Computed values

HSE03+SOC run on Ca-Mg-La compound CaMgLa2 [No. 123], (110) surface, 14.1 Å thick finished: DOS within ~0.2 eV of EF = 0.799 states/eV per atom
WC run on Sr-Zn-In-Al compound Sr2Zn3InAl4 [No. 115], neutral Al vacancy (V(Al)) (site 1 of 3), pure-element reservoirs, 30-atom supercell (remark: doubtful: it includes the strain energy of another functional's geometry) finished: E_form = 1.79 eV
DFT (r2SCAN) run on Li2FeSiO4 [Pmn21], Sb substituting for Fe, 1 in 4 finished: lattice parameter along the a axis = 6.489 Å, lattice parameter b = 5.275 Å, unit cell dimension c = 4.938 Å, average distance from the dopant site to its 4 nearest neighbors = 2.132 Å, volumetric strain based on volume per atom = 3.493 %
DFT-PBEsol run on ordered GaP0.6Sb0.4 (010) [No. 44], 10.1 Å thick finished: γ_surf = 0.58 J m-2
DFT-PBEsol run on titanium gold carbide (Ti3AuC) [No. 221], B on the C site (B(C)), 1 of 8 replaced finished: DOS within ~0.4 eV of EF = 0.674 states/eV per atom
DFT (LDA) run on Ga2AlB2As5 [Cm], C substituting for B (site 1 of 2), 1 in 12 (remark: doubtful: it includes the strain energy of another functional's geometry) finished: substitution energy E_sub = 2.96 eV
DFT-PBEsol run on cadmium mercury zinc sulfide (Cd2HgZn2S5) [No. 8] finished: enthalpy of formation = -0.59 eV per atom
hybrid DFT (HSE06) run on YAlGeO5 [No. 55], Sn on the Al site (Sn(Al)), 1 of 4 replaced finished: calculated max. energy gap near EF = 4.806 eV, calculated gap between the highest occupied and lowest unoccupied levels = 0.000 eV
HSE06+D3(BJ) run on Bi2Sb2S3Te3 [No. 6], freestanding sheet, 2-layer finished: calculated direct band gap = 0.993 eV
DFT (r2SCAN) run on MgTaRuIr [F-43m], (110) surface, 6.6 Å film finished: workfunction = 4.36 eV
DFT (LDA) run on strontium aluminum arsenide (SrAl2As2) [No. 194], neutral As vacancy (V(As)), 40-atom supercell (remark: doubtful: the moment doesn't fit the electron count, so bands are partly filled on this k-mesh) finished: net spin magnetisation per cell = 0.538 Bohr magnetons, maximum atom-resolved spin moment = 0.025 Bohr magnetons
hybrid DFT (HSE06) run on Sc4Ir3 [R-3m], (0001) surface, 21.9 Å film finished: workfunction = 2.91 eV